Relaxed structures from a DFT study of these cases, among others:
- the reaction AlBr2* + F* + HBr(g) → AlBr3* + HF(g) at a top Al atom (originally bonded to 3 F and 3 O) on fluorinated α-Al2O3(0001), with 10.2 F per nm²
- the reaction AlBr3* → Al vacancy + AlBr3(g) at a top Al atom (originally bonded to 3 F and 3 O) on fluorinated α-Al2O3(0001), with 10.2 F per nm²
- the reaction Al* + 3 F* → Al vacancy + AlF3(g) at a top Al atom (originally bonded to 3 F and 3 O) on fluorinated α-Al2O3(0001), with 10.2 F per nm²
- the reaction Al* + 3 F* + 3 HBr(g) → Al vacancy + AlBr3(g) + 3 HF(g) at a top Al atom (originally bonded to 3 F and 3 O) on fluorinated α-Al2O3(0001), with 10.2 F per nm²
- gaseous AlBr3
- the reaction AlBr2* + F* + SiBr4(g) → AlBr3* + SiFBr3(g) at a top Al atom (originally bonded to 3 F and 3 O) on fluorinated α-Al2O3(0001), with 10.2 F per nm²
- the reaction Al* + 3 F* + 3 SiBr4(g) → Al vacancy + AlBr3(g) + 3 SiFBr3(g) at a top Al atom (originally bonded to 3 F and 3 O) on fluorinated α-Al2O3(0001), with 10.2 F per nm²
- a top Al atom (originally bonded to 3 F and 3 O) carrying 2 Br (the surface has 2 F fewer) on fluorinated α-Al2O3(0001), with 10.2 F per nm²

They can include metastable forms and reference structures, such as a clean host or a free molecule. Learned potentials proposed many of the starting structures, and made any amorphous part.

A slab (Al56Br3F25O70), relaxed in r2SCAN+rVV10 with the first 42 atoms held:
154
Lattice="12.5758 0 0 -6.2879 10.891 0 0 0 30" pbc="T T F"
F 8.126 1.446 6.001
F 3.639 3.002 6.001
F -0.848 4.56 6
F 7.23 6.113 6.001
F 2.74 7.672 6
F -1.755 9.225 6
F 6.331 10.783 6
Al 0.031 0.167 7.603
Al 8.114 1.724 7.604
Al 3.624 3.28 7.603
Al -0.867 4.836 7.604
Al 7.217 6.391 7.604
Al 2.726 7.947 7.604
Al -1.766 9.503 7.603
F 8.436 0.029 8.319
F 3.944 1.584 8.319
F -0.547 3.14 8.318
F 7.538 4.697 8.318
F 3.046 6.253 8.318
F -1.445 7.808 8.318
F 6.639 9.364 8.318
O 11.106 0.622 8.385
O 1.325 1.072 8.357
O 6.614 2.178 8.385
O 9.409 2.628 8.357
O 2.123 3.734 8.385
O 4.918 4.184 8.357
O -2.368 5.29 8.385
O 0.427 5.74 8.357
O 5.716 6.846 8.385
O -4.065 7.295 8.357
O 1.225 8.402 8.385
O 4.02 8.852 8.357
O -3.267 9.957 8.384
O -0.472 10.407 8.357
Al 5.508 1.033 9.221
Al 1.017 2.589 9.221
Al 9.102 4.145 9.221
Al 4.61 5.701 9.221
Al 0.118 7.257 9.221
Al -4.372 8.813 9.221
Al 3.712 10.369 9.221
Al 2.674 0.478 9.538
Al 10.746 2.032 9.539
Al 6.252 3.582 9.549
Al -2.727 6.693 9.539
Al 5.358 8.245 9.536
Al 0.867 9.807 9.539
Al 1.764 5.133 9.551
O 4.301 0.108 10.469
O 6.819 0.521 10.499
O 9.612 0.905 10.475
O -0.205 1.673 10.464
O 2.324 2.083 10.49
O 5.128 2.452 10.478
O 7.883 3.222 10.469
O 10.411 3.641 10.492
O 0.62 4.01 10.486
O 3.384 4.776 10.464
O 5.916 5.196 10.471
O 8.716 5.569 10.471
O -1.109 6.337 10.47
O 1.418 6.749 10.482
O 4.218 7.122 10.461
O 6.988 7.893 10.454
O -3.062 8.309 10.481
O -0.268 8.685 10.471
O 2.494 9.444 10.463
O 5.019 9.862 10.48
O -4.75 10.243 10.46
Al 0.028 0.017 11.259
Al 8.089 1.572 11.31
Al 3.61 3.123 11.326
Al -0.896 4.689 11.321
Al 7.188 6.23 11.292
Al 2.709 7.773 11.289
Al -1.777 9.35 11.283
Al 0.895 2.612 11.836
Al 8.947 4.175 11.823
Al 4.463 5.687 11.826
Al -0.011 7.239 11.819
Al -4.485 8.8 11.801
Al 3.586 10.348 11.793
Al 5.395 1.051 11.851
O 11.18 0.504 12.602
O 3.876 1.675 12.648
O 9.192 2.524 12.641
O 4.7 4.054 12.621
O 7.436 4.805 12.646
O 0.194 5.598 12.637
O 5.767 6.742 12.603
O 8.302 7.16 12.619
O 1.275 8.293 12.613
O 3.793 8.698 12.625
O 6.58 9.472 12.607
O -3.197 9.855 12.612
O 8.402 0.146 12.666
O 1.078 0.959 12.653
O 6.711 2.045 12.673
O -0.64 3.22 12.705
O 2.188 3.602 12.659
O -2.304 5.139 12.671
O 2.95 6.35 12.658
O -1.516 7.919 12.654
O -0.675 10.284 12.703
Al 10.75 2.073 13.435
Al 2.707 0.559 13.525
Al 5.436 8.322 13.531
Al 0.963 9.891 13.522
Al -2.666 6.792 13.598
Al 6.289 3.669 13.657
Al 1.802 5.189 13.661
Al 6.204 10.83 13.84
Al 8.062 1.618 13.949
Al 3.549 3.121 13.943
Al 7.093 6.253 13.876
Al 2.588 7.756 13.874
Al -1.88 9.322 13.877
Al -0.968 4.663 13.953
F 8.722 5.708 14.642
O 5.053 9.725 14.634
F 7.008 0.392 14.715
F 5.105 2.737 14.722
O 5.992 5.155 14.738
O 1.472 6.679 14.745
O 6.792 7.794 14.715
O -3.026 8.25 14.728
O 2.252 9.289 14.747
F -2.256 10.806 14.717
O 2.503 1.935 14.762
O 7.704 3.124 14.801
F 0.57 4.262 14.76
O 3.197 4.658 14.776
O -1.325 6.208 14.78
F 4.154 7.251 14.795
F -0.342 8.834 14.823
O 9.656 1.113 14.865
O -0.441 1.467 14.916
O -4.87 10.56 14.902
O 10.49 3.506 14.969
Al 3.562 10.245 15.335
Al 4.489 5.556 15.521
Al -0.026 7.118 15.514
Al -4.546 8.801 15.464
Al 1.213 1.34 15.685
Al 8.785 4.143 15.723
Al 10.819 2.006 16.08
F 8.1 5.156 16.854
F 4.42 5.836 17.131
F -0.04 7.354 17.132
F -4.542 9.002 17.099
Br 4.171 10.535 17.525
Br 0.599 2.154 17.71
Br 9.581 2.934 17.802

A slab (Al56Br3F25O70), relaxed in r2SCAN+rVV10 with the first 42 atoms held:
154
Lattice="12.5758 0 0 -6.2879 10.891 0 0 0 30" pbc="T T F"
F 8.126 1.446 6.001
F 3.639 3.002 6.001
F -0.848 4.56 6
F 7.23 6.113 6.001
F 2.74 7.672 6
F -1.755 9.225 6
F 6.331 10.783 6
Al 0.031 0.167 7.603
Al 8.114 1.724 7.604
Al 3.624 3.28 7.603
Al -0.867 4.836 7.604
Al 7.217 6.391 7.604
Al 2.726 7.947 7.604
Al -1.766 9.503 7.603
F 8.436 0.029 8.319
F 3.944 1.584 8.319
F -0.547 3.14 8.318
F 7.538 4.697 8.318
F 3.046 6.253 8.318
F -1.445 7.808 8.318
F 6.639 9.364 8.318
O 11.106 0.622 8.385
O 1.325 1.072 8.357
O 6.614 2.178 8.385
O 9.409 2.628 8.357
O 2.123 3.734 8.385
O 4.918 4.184 8.357
O -2.368 5.29 8.385
O 0.427 5.74 8.357
O 5.716 6.846 8.385
O -4.065 7.295 8.357
O 1.225 8.402 8.385
O 4.02 8.852 8.357
O -3.267 9.957 8.384
O -0.472 10.407 8.357
Al 5.508 1.033 9.221
Al 1.017 2.589 9.221
Al 9.102 4.145 9.221
Al 4.61 5.701 9.221
Al 0.118 7.257 9.221
Al -4.372 8.813 9.221
Al 3.712 10.369 9.221
Al 2.667 0.471 9.541
Al 10.749 2.028 9.54
Al 6.255 3.581 9.544
Al -2.723 6.697 9.533
Al 5.357 8.248 9.538
Al 0.868 9.807 9.542
Al 1.757 5.134 9.552
O 6.985 7.893 10.446
O 4.298 0.115 10.482
O 6.814 0.525 10.498
O 9.613 0.906 10.474
O -0.206 1.67 10.466
O 2.328 2.076 10.488
O 5.122 2.453 10.485
O 7.88 3.216 10.468
O 10.411 3.642 10.494
O 0.613 4.007 10.48
O 3.389 4.769 10.476
O 5.911 5.187 10.482
O 8.721 5.569 10.456
O -1.107 6.342 10.461
O 1.424 6.75 10.48
O 4.217 7.116 10.462
O -3.061 8.31 10.477
O -0.268 8.688 10.473
O 2.493 9.447 10.464
O 5.016 9.863 10.481
O -4.751 10.242 10.46
Al 0.027 0.009 11.287
Al 8.095 1.563 11.306
Al 3.601 3.112 11.294
Al -0.892 4.701 11.326
Al 7.2 6.244 11.277
Al 2.709 7.78 11.292
Al -1.783 9.346 11.295
Al 0.85 2.594 11.836
Al 8.986 4.167 11.799
Al 4.461 5.688 11.829
Al -0.012 7.252 11.817
Al -4.481 8.811 11.809
Al 3.593 10.353 11.805
Al 5.372 1.034 11.859
O 11.183 0.506 12.611
O 9.178 2.524 12.643
O 2.146 3.624 12.615
O 7.466 4.825 12.591
O 0.193 5.613 12.619
O 5.767 6.725 12.6
O 8.3 7.163 12.605
O -1.514 7.92 12.65
O 1.283 8.294 12.619
O 3.795 8.69 12.62
O 6.578 9.474 12.593
O -3.185 9.857 12.61
O 8.386 0.151 12.658
O 1.081 0.964 12.652
O 3.876 1.682 12.732
O 6.671 2.048 12.679
O -0.662 3.214 12.718
O 4.694 4.004 12.665
O -2.298 5.147 12.658
O 2.954 6.343 12.664
O -0.671 10.283 12.705
Al 10.739 2.054 13.49
Al 6.375 3.718 13.482
Al 5.454 8.333 13.519
Al 0.964 9.886 13.538
Al 2.662 0.513 13.613
Al 1.765 5.235 13.643
Al -2.668 6.792 13.602
Al 3.34 3.115 13.866
Al 7.096 6.253 13.879
Al 2.605 7.779 13.888
Al -1.881 9.316 13.885
Al 6.226 10.849 13.891
Al 8.069 1.6 13.954
Al -0.996 4.651 13.966
F 8.706 5.679 14.601
O 5.056 9.711 14.619
F 6.99 0.395 14.715
F 0.579 4.289 14.706
O 5.965 5.074 14.679
O 1.485 6.692 14.749
O 6.778 7.771 14.7
O -3.025 8.237 14.718
F -2.229 10.801 14.733
O 9.661 1.118 14.845
O 2.475 1.931 14.806
O 7.599 3.112 14.753
O 3.202 4.617 14.765
O -1.319 6.208 14.772
F 4.152 7.225 14.801
F -0.327 8.829 14.814
O 2.279 9.315 14.755
O -4.831 10.501 14.841
O -0.406 1.422 14.981
O 10.443 3.511 14.962
Al 3.601 10.273 15.367
Al 4.489 5.544 15.496
Al -0.025 7.109 15.525
Al -4.551 8.779 15.48
Al 8.715 4.083 15.737
Al 1.278 1.304 15.932
Al 10.889 2.086 16.158
F 8.088 5.194 16.804
F 4.455 5.767 17.11
F -0.021 7.359 17.136
F -4.602 8.684 17.109
F 1.9 0.598 17.284
Br 0.114 2.973 17.46
Br 4.371 10.541 17.516
Br 9.12 2.649 17.654
